DFT results

| Crystal | Space group | Theory | V/N [Å³/atom] |
|---|---|---|---|
| Zr3Ta2AlC2 | P3m1 | r²SCAN | 16.6 |
| ScIn2GaO6 | R3 | GGA-PBEsol | 11.7 |
| Sc4AsP2Se | P4/mmm | MACE-MPA-0 (machine-learned potential) | 19.5 |
| ordered MnAl0.75Ga2.25 | P2/m | GGA-PBEsol | 15.9 |